Within PBEsol, AgAuSn2 (space group P-3m1) is found to have an electronic density of states near the Fermi level (within about 0.2 eV) of 0.376 states/eV per atom and an average vF of 10.21 10⁵ m/s.

AgNi2Al (space group F-43m) (at 12 GPa) was studied in LDA, where its electronic density of states near the Fermi level (within about 0.2 eV) equals 0.519 states/eV per atom and its average vF equals 6.093 10⁵ m/s.

Within optB88-vdW, rhombohedral FeCoSi4 (space group R-3m, No. 166) (under 5 GPa pressure) is found to have an electronic density of states near the Fermi level (within about 0.2 eV) of 0.585 states/eV per atom.

Within GFN1-xTB (tight binding), trigonal TiS2 (space group P-3m1, No. 164) (+2.4% (0001) biaxial strain, out-of-plane dimension fixed) (remark: doubtful: it relaxed to a cell whose proportions differ from the given one's by over 8%) is found to have an electronic density of states near the Fermi level (within about 0.2 eV) of 0.428 states/eV per atom, an average vF of 0.971 10⁵ m/s, a total energy per atom referenced to zero strain of 8.511 meV atom⁻¹ and a mean in-plane stress σ∥ (positive = tensile) of 2.996 GPa.